DFT results

compound  symmetry  case  theory  result
RbCuTiN2  P-4m2  +1.5% uniaxial strain along [100]  r²SCAN  lattice constant c 6.492 Å; density 4.433 g/cm³; mean distance to the nearest neighbour 2.199 Å; shortest distance from Rb to its first shell of neighbours 2.931 Å; longest distance from Rb to its first shell of neighbours 3.640 Å; mean transverse strain -0.394 %
tetragonal Na₃V₆N₁₁  P4bm  uniaxial strain ∥ [100]: -2%  r²SCAN  lattice constant c 5.121 Å; density 3.183 g/cm³; mean distance to the nearest neighbour 1.898 Å; shortest distance from N to its first shell of neighbours 1.754 Å; longest distance from N to its first shell of neighbours 1.864 Å; mean transverse strain 0.642 %
rhombohedral Hf₃Mo₃Sn₂  R32  under biaxial strain of -1.2% in the (112̄0) plane  r²SCAN  lattice constant c 9.006 Å; density 11.87 g/cm³; mean distance to the nearest neighbour 2.712 Å; shortest distance from Hf to its first shell of neighbours 2.627 Å; longest distance from Hf to its first shell of neighbours 3.379 Å; strain normal to the (11-20) plane 1.298 %
rhombohedral TlInV₂O₆  R3  -  GGA-PBEsol  lattice constant c 23.71 Å; density 3.638 g/cm³; mean distance to the nearest neighbour 1.772 Å